crystal, space group, system, theory, remark, result
monoclinic HfO2, P21/c, "Sr on Hf's site, net spin 1 μB at charge -1 and 0 μB at charge -2", DFT-r2SCAN, "one charge is never the lowest (negative U); such barriers missed their lab check, and real ones can be far lower", classical capture barrier from the configuration-coordinate curves (electron capture at charge -1) 0.99 eV
silicon, -, "Ni_Si defect, net magnetization 1 μB (q = -1), 2 μB (q = -2)", DFT-HSE06, "the spin is unsure; the carrier changes its orbital on the way; such barriers missed their lab check, and real ones can be far lower", classical capture barrier from the configuration-coordinate curves (electron capture at charge -1) 0.00 eV; Marcus capture barrier (electron capture at charge -1) 0.00 eV; Marcus capture barrier (hole capture at charge -2) 1.53 eV
β-silicon nitride, P63/m, "V_Si-V_N complex, N site with Si coordination number 3 and average bond distance 1.73 Å, supercell moment 0 μB for charge -1, 1 μB for charge -2, metastable atomic arrangement for charge -1", DD-r2SCAN, "a lower electronic state was found; one charge is never the lowest (negative U); such barriers missed their lab check, and real ones can be far lower", classical capture barrier from the configuration-coordinate curves (hole capture at charge -2) 0.13 eV; Marcus capture barrier (hole capture at charge -2) 0.07 eV
α-quartz silica, -, "Nb_Si defect, net magnetization 2 μB (q = -1), 1 μB (q = -2)", DFT-r2SCAN, "a lower electronic state was found; one vibration describes it poorly; such barriers missed their lab check, and real ones can be far lower", classical capture barrier from the configuration-coordinate curves (electron capture at charge -1) 2.11 eV
4H-silicon carbide, -, "Co_Si defect, Si(h) site, total magnetization 0 μ_B (q = +1) and 1 μ_B (q = 0)", DD-r2SCAN, "a lower electronic state was found; such barriers missed their lab check, and real ones can be far lower", classical capture barrier from the configuration-coordinate curves (hole capture at charge 0) 0.14 eV; Marcus capture barrier (hole capture at charge 0) 0.15 eV